- Sc4Zn3CdSn4 [Imm2]: PET-MAD-S 1.6 (machine-learned potential) (remark: doubtful: the cell and its end members may not have kept one structure) ScZnSn–ScCdSn mixing energy (P63/mmc endmembers as reference) 11.14 meV/atom